r2SCAN run on Ba2Bi3 in Immm, orthorhombic, relaxed using the r2SCAN functional, a the shortest axis and c the longest (remark: without dispersion, so weakly bound layers or chains may lie too far apart) finished: a-axis ρ₀λ figure of merit in the constant-mean-free-path approximation = 36.0 ×10⁻¹⁶ Ω m², ρλ along the b axis at constant λ = 12.8 ×10⁻¹⁶ Ω m², ρ₀λ product along c (constant mean free path approximation) = 200 ×10⁻¹⁶ Ω m², ρλ product (constant mean free path, from the direction-averaged conductivity) = 27.0 ×10⁻¹⁶ Ω m²
LAK run on Hg4Ni in Im-3m, cubic, relaxed using the r2SCAN functional finished: product of bulk resistivity and electron mean free path, ρ₀λ, for constant mean free path = 25.1 ×10⁻¹⁶ Ω m²
LAK run on nickel monophosphide in Pbca, orthorhombic, geometry optimized at the r²SCAN level, axis convention a < c < b finished: a-axis ρ₀λ figure of merit in the constant-mean-free-path approximation = 30.6 ×10⁻¹⁶ Ω m², ρλ along the b axis at constant λ = 25.6 ×10⁻¹⁶ Ω m², ρ₀λ product along c (constant mean free path approximation) = 31.9 ×10⁻¹⁶ Ω m², ρλ product (constant mean free path, from the direction-averaged conductivity) = 29.1 ×10⁻¹⁶ Ω m²
r2SCAN+SOC run on GeRh2 in Pnma, orthorhombic, r²SCAN meta-GGA geometry, axes labelled c, a, b from longest to shortest finished: a-axis ρ₀λ figure of merit in the constant-mean-free-path approximation = 16.3 ×10⁻¹⁶ Ω m², ρλ along the b axis at constant λ = 16.0 ×10⁻¹⁶ Ω m², ρ₀λ product along c (constant mean free path approximation) = 13.8 ×10⁻¹⁶ Ω m², ρλ product (constant mean free path, from the direction-averaged conductivity) = 15.3 ×10⁻¹⁶ Ω m²
LAK run on Rb2Sb4Zn5 in Cmcm, orthorhombic, r²SCAN meta-GGA geometry, axes labelled c, a, b from longest to shortest (remark: without dispersion, so weakly bound layers or chains may lie too far apart; its Fermi surface is small, so slight doping could change this greatly; it has a gap, or nearly one, in some functional, so may be no metal) finished: a-axis ρ₀λ figure of merit in the constant-mean-free-path approximation = 968 ×10⁻¹⁶ Ω m², ρλ along the b axis at constant λ = 2120 ×10⁻¹⁶ Ω m², ρ₀λ product along c (constant mean free path approximation) = 1610 ×10⁻¹⁶ Ω m², ρλ product (constant mean free path, from the direction-averaged conductivity) = 1410 ×10⁻¹⁶ Ω m²
LAK run on Ga6Y in P4/nbm, tetragonal, relaxed using the r2SCAN functional finished: a-axis ρ₀λ figure of merit in the constant-mean-free-path approximation = 20.9 ×10⁻¹⁶ Ω m², ρ₀λ product along c (constant mean free path approximation) = 57.9 ×10⁻¹⁶ Ω m², ρλ product (constant mean free path, from the direction-averaged conductivity) = 26.6 ×10⁻¹⁶ Ω m²
HSE06 run on Bi2Rh3S2 in C2/m, monoclinic, r2SCAN-relaxed structure, c < b < a finished: ρλ product (constant mean free path, from the direction-averaged conductivity) = 37.0 ×10⁻¹⁶ Ω m²
LAK run on AuCd-type IrMo, r²SCAN meta-GGA geometry, axes labelled c, a, b from longest to shortest finished: a-axis ρ₀λ figure of merit in the constant-mean-free-path approximation = 6.48 ×10⁻¹⁶ Ω m², ρλ along the b axis at constant λ = 6.25 ×10⁻¹⁶ Ω m², ρ₀λ product along c (constant mean free path approximation) = 8.43 ×10⁻¹⁶ Ω m², ρλ product (constant mean free path, from the direction-averaged conductivity) = 6.93 ×10⁻¹⁶ Ω m²
LAK run on tin triphosphide in R-3m, rhombohedral, relaxed using the r2SCAN functional finished: a-axis ρ₀λ figure of merit in the constant-mean-free-path approximation = 35.0 ×10⁻¹⁶ Ω m², ρ₀λ product along c (constant mean free path approximation) = 19.7 ×10⁻¹⁶ Ω m², ρλ product (constant mean free path, from the direction-averaged conductivity) = 27.8 ×10⁻¹⁶ Ω m²
r2SCAN run on copper disulfide in Pnnm, orthorhombic, DFT-r2SCAN optimised structure, c_0 < a_0 < b_0 finished: a-axis ρ₀λ figure of merit in the constant-mean-free-path approximation = 9.60 ×10⁻¹⁶ Ω m², ρλ along the b axis at constant λ = 15.0 ×10⁻¹⁶ Ω m², ρ₀λ product along c (constant mean free path approximation) = 13.4 ×10⁻¹⁶ Ω m², ρλ product (constant mean free path, from the direction-averaged conductivity) = 12.2 ×10⁻¹⁶ Ω m²
r2SCAN run on BLuNi4 in P6/mmm, hexagonal, relaxed using the r2SCAN functional finished: a-axis ρ₀λ figure of merit in the constant-mean-free-path approximation = 22.2 ×10⁻¹⁶ Ω m², ρ₀λ product along c (constant mean free path approximation) = 8.94 ×10⁻¹⁶ Ω m², ρλ product (constant mean free path, from the direction-averaged conductivity) = 14.9 ×10⁻¹⁶ Ω m²
r2SCAN run on perovskite CaH3Ni, relaxed using the r2SCAN functional finished: product of bulk resistivity and electron mean free path, ρ₀λ, for constant mean free path = 13.4 ×10⁻¹⁶ Ω m²
PBEsol run on Li2MgIn in Fm-3m, r2SCAN structure finished: product of bulk resistivity and electron mean free path, ρ₀λ, for constant mean free path = 11.4 ×10⁻¹⁶ Ω m²
r2SCAN+SOC run on B3Ru2 in P6_3/mmc, hexagonal (remark: not checked against measurements) finished: a-axis ρ₀λ figure of merit in the constant-mean-free-path approximation = 13.2 ×10⁻¹⁶ Ω m², ρ₀λ product along c (constant mean free path approximation) = 19.8 ×10⁻¹⁶ Ω m², (ρ₀λ)_avg, average over transport directions, constant mean free path = 14.8 ×10⁻¹⁶ Ω m²
r2SCAN+SOC run on A15 IrMo3 (remark: not checked against measurements; the phonons aren't converged; the lattice has imaginary phonons at 295 K in one or more functionals) finished: product of bulk resistivity and electron mean free path, ρ₀λ, for constant mean free path = 11.1 ×10⁻¹⁶ Ω m²
LAK run on AlPt3 in I4/mcm, tetragonal, relaxed using the r2SCAN functional (remark: the lattice has imaginary phonons at 295 K in one or more functionals) finished: a-axis ρ₀λ figure of merit in the constant-mean-free-path approximation = 11.8 ×10⁻¹⁶ Ω m², ρ₀λ product along c (constant mean free path approximation) = 15.3 ×10⁻¹⁶ Ω m², ρλ product (constant mean free path, from the direction-averaged conductivity) = 12.8 ×10⁻¹⁶ Ω m²